First-principles data

an intermediate of the gas-phase oxidative addition Rh(MeCp) + GeH4 → RhH(GeH3)(MeCp) (triplet state, old and new bonds both present) was studied in PW6B95-D3(BJ)//ωB97X-D3(BJ) (remark: not checked against measurements), where its H − H(separated reactants) at 298 K equals -109.8 kJ mol⁻¹. the reaction MoI4(g) + NH3(g) → MoN(s) + 3/2 H2(g) + 2 I2(g) was studied in RPBE//rev-vdW-DF2 (remark: this method missed its lab check, putting depositions too far uphill), where its ΔEel for the reaction equals 1.64 eV, its Gibbs reaction energy at 200 °C, all gases at 1 bar each equals 0.72 eV, its Gibbs reaction energy at 300 °C, all gases at 1 bar each equals 0.60 eV and its Gibbs reaction energy at 400 °C, all gases at 1 bar each equals 0.48 eV. the dissociation of adsorbed Si₃H₈ into adsorbed SiH₃SiH₂SiH₂ and H on Cl-covered, Si-terminated tetragonal MoSi₂(112) (8.1 Cl nm⁻²) (simulation cell of 1.24 nm² in the surface plane) was studied in rev-vdW-DF2 (remark: this method missed its lab check on clean surfaces' barriers; the surface itself rearranges; the layer has a lower arrangement that the search missed; the layer rearranges into a higher form than its reference, and a lower one may exist; may include a further rebuilding of the surface), where its barrier height from the adsorbed reactant to the transition state equals 1.60 eV. Within HSE06, an Ag atom occupying a Ga lattice site in monoclinic Ga₂O₃ (charge -1, spin 1/2, on the Ga site with 6 O at a mean 2.00 Å, about C1 symmetry, nucleus: Ga with 6 O at 1.95 to 2.10 Å, 3.14 Å from the atom with the most spin) (remark: the isotropic part lacks core polarization) is found to have a smallest-magnitude principal value of the ⁶⁹Ga hyperfine tensor of -19.7 MHz, a gallium-69 hyperfine parameter along the principal axis of second-strongest coupling of -19.7 MHz and a principal value of A(⁶⁹Ga) with the greatest magnitude of -20.3 MHz. Within r2SCAN, a free-standing 0.59 nm diameter [110] nanowire of TaN in Fm-3m (8 atoms per repeat, as Ta4N4) (remark: not checked against measurements; magnetic here, unlike the bulk, perhaps spuriously) is found to have an energy ΔE above the bulk crystalline phase (T = 0 K) of 0.885 eV/atom and an excess energy normalized by the nominal surface area at 0 K of 1.97 J m⁻². Within r2SCAN molecular dynamics, the recoil ejection of W from the surface of initially clean W(110) with 4.7 Cl atoms added per nm² (W launched straight out along the surface normal, E_recoil = 13.31 eV, 10×W-W + 2×W-Cl bonds, 1.83 Å under the highest atom, A = 0.85 nm², T = 0 K, one run) is found to have a height gained by the tungsten atom after 15.08 fs of 0.55 angstrom, a height gained by the tungsten atom after 31.74 fs of 1.08 angstrom, a height gained by the tungsten atom after 47.96 fs of 1.52 angstrom, a height gained by the tungsten atom after 70.16 fs of 2.05 angstrom, a height gained by the tungsten atom after 95.94 fs of 2.58 angstrom and a height gained by the tungsten atom after 122.73 fs of 3.03 angstrom. Within harmonic transition-state theory on optB88-vdW//rev-vdW-DF2, the reaction AlH₃I(a) + Cu(a) → AlH₂I(a) + CuH(a) on Al/Cu-terminated (001) η2-CuAl (axis setting b < c < a) (remark: the same calculation in rev-vdW-DF2 missed its lab check on barriers; the saddle is only one stage's, and another may be higher; DFT didn't follow the whole path) is found to have a log10(kf/s⁻¹) at 200 °C, per site at unit coverages of 6.0, a log10(kf/s⁻¹) at 300 °C, per site at unit coverages of 7.3, a log10(kf/s⁻¹) at 400 °C, per site at unit coverages of 8.2 and a lg(k_rev/s⁻¹) at 300 °C, site-normalised, unit coverages of 4.8. Within PBEsol on rescaled r2SCAN geometries, interstitial Cl in NbC in Fm3̄m (alternative low-energy site, Cl kicks out a host C atom and occupies its site, coordinated by 6 Nb and 7 C, 0.12 Å from the nearest ideal C position, with host C displaced off-lattice) (remark: not checked against measurements; the small cell strains the interstitial, raising its energy) is found to have a relative energy E_rel with respect to the site most favoured by r2SCAN (Cl with 6 Nb and 6 C neighbours, host C pushed off its lattice site, no zero-point correction) of 0.50 eV. CO* → C* + O* at the Al/Co-terminated CoAl(110) surface covered beforehand by 6.6 CO per square nanometre (simulation cell of 0.91 nm² in the surface plane) was studied in rev-vdW-DF2 (remark: this method missed its lab check on clean surfaces' barriers; the layer rearranges into a higher form than its reference, and a lower one may exist), where its barrier height from the adsorbed reactant to the transition state equals 1.75 eV, its reverse reaction barrier with respect to separately adsorbed products equals 1.84 eV and its change in apparent activation energy relative to the clean surface, both measured from the gas phase equals 0.39 eV. Within LAK on r2SCAN geometries, a Ga atom (neighbours O at 1.85, 1.87 and 1.89 Å; nearest metal Zn at 2.87 Å; 1.76 Å from the defect) with the most spin in its sphere at an O vacancy with one H 2.5 Å away (charge 0; as H on metal; the missing O was bonded to 1 In, 1 Ga and 2 Zn; the metals nearest to the vacant site are Ga at 1.8 Å, Zn at 2.1 Å, In at 2.4 Å, Zn at 2.5 Å and Ga at 3.3 Å) in amorphous In-Ga-Zn oxide (In:Ga:Zn = 1:1:4) (remark: a learned potential made the glass; this form is never the stable one in HSE06) is found to have a s-orbital spin population in the atom's PAW sphere of 0.093 electrons, a p-electron spin moment of the atom within its PAW sphere of 0.104 electrons and a d-projected spin population within the atomic PAW sphere of 0.006 electrons. Interstitial Au diffusion in rutile SnO₂ (path: the lowest for long-range travel along one line, charge +1) was studied in HSE06 (remark: not checked against measurements), where its Em equals 0.19 eV, its volume of migration, defined as +∂Em/∂p equals -2.9 Å^3, its strain derivative of the migration barrier for biaxial strain in the (001) plane (tensile positive) equals 76 meV/% and its slope of the hopping barrier versus tensile strain for uniaxial loading along [100] equals 16 meV/%. Within r2SCAN, a Pt atom occupying a C lattice site in ZrC in Fm3̄m is found to have a QTAIM atomic charge q(Pt) of -1.45 e, an atomic magnetic moment of platinum of 0 μ_B, a trace of the relaxation volume tensor of 16.6 Å^3 and a d_min(Pt-Zr) of 2.56 angstrom.